First-principles data

DFT-r2SCAN gives orthorhombic Ni₃Cu₂Al₅(100) [Cmmm, orthorhombic] (6.1 Å film) a surface energy of 1.53 J/m². DFT-PBEsol gives monoclinic TlInTiF₆(010) [Cm, monoclinic] (6.0 Å film) a surface energy of 0.10 J/m². EAM (force field) predicts that rhombohedral Pt₃Ag₂(0001) [R3̄m, rhombohedral] (11.7 Å film) has a surface energy of 2.85 J/m². DFT-r2SCAN predicts that tetragonal Zr₂Si(100) [I4/mmm, tetragonal] (9.7 Å film) has a surface energy of 1.94 J/m². DFT (LDA) predicts that the (100) surface of MnCo [Pmma] (11.6 Å film) (remark: doubtful: it includes the strain energy of another functional's geometry) has a surface energy of 3.48 J/m². MACE-MPA-0 (machine-learned potential) gives hexagonal ReO₃(101̄0) [P6/mmm, hexagonal] (12.3 Å film) a surface energy of 1.19 J/m². DFT-r2SCAN predicts that trigonal NiAuSnSb(112̄0) [P3m1, trigonal] (6.2 Å film) has a surface energy of 0.88 J/m². DFT-r2SCAN gives rhombohedral Y₄RuIr₂(0001) [R3̄m, rhombohedral] (15.5 Å film) a surface energy of 0.92 J/m². PET-OMat-S (machine-learned potential) predicts that orthorhombic Fe₄Co₄PtNi(010) [Amm2, orthorhombic] (3.6 Å film) has a surface energy of 2.36 J/m². DFT-r2SCAN predicts that tetragonal Pt₂Pd₃Cu(110) [P4/mmm, tetragonal] (7.8 Å film) has a surface energy of 1.83 J/m². DFT-HSE06 predicts that orthorhombic SrIrIn₂(001) [Cmcm, orthorhombic] (4.0 Å film) (remark: doubtful: it includes the strain energy of another functional's geometry) has a surface energy of 0.92 J/m². MACE-MPA-0 (machine-learned potential) gives tetragonal CdZnS₂(110) [I4̄2d, tetragonal] (7.9 Å film) a surface energy of 0.37 J/m². DFT-PBEsol predicts that monoclinic InGaSSe(100) [P2/m, monoclinic] (14.2 Å film) has a surface energy of 0.68 J/m². vdW-DF2 gives the (11-20) surface of La3Pd2Ag [R-3c] (3.8 Å film) (remark: doubtful: it includes the strain energy of another functional's geometry) a surface energy of 0.82 J/m². vdW-DF-C09 predicts that rhombohedral Ag₅Al₂(101̄1) [R3̄m, rhombohedral] (5.0 Å film) (remark: doubtful: it includes the strain energy of another functional's geometry) has a surface energy of 1.34 J/m². DFT-HSE06 gives rhombohedral CaLa₂P(112̄0) [R3̄m, rhombohedral] (8.0 Å film) (remark: doubtful: it includes the strain energy of another functional's geometry) a surface energy of 0.77 J/m². PET-OMat-S (machine-learned potential) gives orthorhombic TaNb₂Mo₃(010) [Cmmm, orthorhombic] (4.6 Å film) a surface energy of 2.39 J/m². r²SCAN+rVV10 gives rhombohedral IrRh₂CoAl₄(101̄0) [R3̄m, rhombohedral] (3.6 Å film) (remark: doubtful: it includes the strain energy of another functional's geometry) a surface energy of 2.66 J/m². DFT-HSE06 predicts that trigonal Rb₂NaIrCl₆(112̄0) [P3̄m1, trigonal] (7.0 Å film) has a surface energy of 0.14 J/m². DFT-HSE06 predicts that hexagonal ScCo₆Ge₆(101̄1) [P6/mmm, hexagonal] (7.5 Å film) (remark: doubtful: it includes the strain energy of another functional's geometry) has a surface energy of 1.90 J/m². DFT-r2SCAN gives cubic Ni₂B(311) [Fm3̄m, cubic] (8.7 Å film) a surface energy of 2.68 J/m². DFT (LDA) predicts that hexagonal MoAs(112̄0) [P6̄m2, hexagonal] (6.6 Å film) (remark: doubtful: it includes the strain energy of another functional's geometry) has a surface energy of 2.16 J/m². DFT-r2SCAN gives hexagonal MgAl₂B₆(101̄0) [P6/mmm, hexagonal] (4.5 Å film) a surface energy of 2.84 J/m². DFT-r2SCAN predicts that tetragonal RbMgBi(100) [P4/nmm, tetragonal] (7.4 Å film) has a surface energy of 0.41 J/m².